According to DFT (r2SCAN), In1 Pd7 (I4/mmm) has a shear modulus of 41 GPa and a Young's modulus (Y) of 113 GPa.
At the r²SCAN+rVV10 level, dhcp La (P63/mmc) shows a ρ of 6.40 g/cm3, a decomposition energy ΔE_d (compound minus competing phases) of 0 meV atom⁻¹ and an E_coh of 4.23 eV/atom. When it is measured, the density is 6.17 g/cm³ (hcp) and the cohesive energy is 103 kcal/mol.
According to r²SCAN+rVV10, P1 Ru1 Sr1 (P4/nmm) has a shear modulus of 33 GPa and a Young's modulus (Y) of 80 GPa.
According to DFT (r2SCAN), the O4 Ru1 Zn1 (11-1) surface (P2/c) has a workfunction of 6.59 eV.
According to DFT (r2SCAN), the Rb1 Sn1 Te2 (110) surface (I4/mcm) (remark: perhaps lowered by a distortion) has a surface energy of 0.17 J/m2.
According to derived from HSE06, and from the study of a defect (r²SCAN, against HSE06's band edges, with one trapped carrier's self-interaction removed), an iodine substitutional on tellurium (I_Te) in K2 Te3 Th1 (C2/m) has an ionised-donor formation energy ΔE_f at the CB minimum of 1.25 eV.
At the DFT (r2SCAN) level, B8 Pd15 Ti1 (Cm) shows a bulk modulus B of 180 GPa.
According to HSE06 (on a learned potential's structures, which DFT didn't relax again where its forces were small, with any size correction from that potential's own relaxations, and in HSE06's lattice), Mg1 N2 Ti1 (R-3m) (remark: here with no correction for the supercell's size) has a HSE06-calculated migration energy E_m of Cu_i along the easiest route of 0.912 eV.